DFT results

Crystal & Case & Method & Remark & Mixing energy relative to isostructural Hf2ZrSe6 and Hf2ZrS6 sheets [meV/atom] \\
\hline
ZrHf2Se2S4 & two-dimensional structure & r2SCAN & doubtful: it includes the strain energy of another functional's geometry & 0.186 \\